DFT results

| Compound | Space group | Case | Theory | Remark | Result |
|---|---|---|---|---|---|
| lead germanide (PbGe) | P63mc, No. 186 | - | DFT (PBEsol) | - | DOS within ~0.2 eV of EF 0.176 states/eV per atom; Fermi-surface average of vF 4.906 10⁵ m/s |
| vanadium telluride (VTe2) | - | nanosheet | DFT (PBE) | doubtful | DOS within ~0.2 eV of EF 0.626 states/eV per atom; maximum site-projected spin moment 0.697 μ_B |
| Ta2Be intermetallic | I4/mcm, No. 140 | in the Ta2Ni lattice | DFT (PBEsol) | - | DOS within ~0.2 eV of EF 0.736 states/eV per atom; directionally averaged bare plasma frequency 3.863 eV; unscreened plasma energy in the basal plane 3.269 eV; intraband plasma energy for polarisation parallel to the c axis 4.838 eV; direction-averaged ρλ 11.96 10⁻¹⁶ Ω m²; ρ0λ within the basal plane 15.94 10⁻¹⁶ Ω m² |
| zinc gold indium oxide (ZnAuInO4) | R3m, No. 160 | in the ZnAuGaO4 lattice | PBE+D3 | - | DOS within ~0.2 eV of EF 0.228 states/eV per atom |
| PtHg2 | P4/mmm | +3% uniaxial strain along [110], other dimensions held | vdW-DF2 | - | DOS within ~0.2 eV of EF 0.307 states/eV per atom; Fermi-surface average of vF 9.942 10⁵ m/s; uniaxial tensile stress (negative in compression) 2.582 GPa |
| PdCoNi2 intermetallic | F-43m, No. 216 | - | r2SCAN meta-GGA | - | DOS within ~0.2 eV of EF 0.826 states/eV per atom; Fermi-surface average of vF 3.521 10⁵ m/s; spin polarization P close to the Fermi level -73.00 %; maximum site-projected spin moment 2.156 μ_B |
| yttrium thallium phosphide (Y2TlP3) | P-6m2, No. 187 | - | DFT (PBE) | - | DOS within ~0.2 eV of EF 0.279 states/eV per atom |
| TiPbS2Se2 | P3m1, No. 156 | biaxial ε∥ = -0.75%, (0001) plane | rev-vdW-DF2 | - | DOS within ~0.2 eV of EF 0.329 states/eV per atom |
| lead manganese arsenide (PbMnAs2) | R3m, No. 160 | pressurized to 4 GPa | BLYP | - | DOS within ~0.2 eV of EF 0.502 states/eV per atom; Fermi-surface average of vF 4.452 10⁵ m/s; spin polarization P close to the Fermi level 1.74 %; maximum site-projected spin moment 3.797 μ_B |
| Co6Pd intermetallic | C2/m, No. 12 | biaxial ε∥ = +1.2%, (001) plane | DFT (PBEsol) | - | DOS within ~0.2 eV of EF 1.063 states/eV per atom; spin polarization P close to the Fermi level -73.74 %; maximum site-projected spin moment 1.712 μ_B; energy difference ΔE with respect to the unstrained lattice 3.152 meV per atom; average of the two in-plane principal stresses (tension taken as positive) 3.787 GPa |
| hafnium zirconium titanium nitride (HfZrTiN3) | P3m1, No. 156 | -0.5% strain applied along the [0001] axis | rev-vdW-DF2 | - | DOS within ~0.2 eV of EF 0.350 states/eV per atom |
| Cu4GeSiSb4 | Amm2, No. 38 | - | DFT-LDA | - | DOS within ~0.2 eV of EF 0.454 states/eV per atom |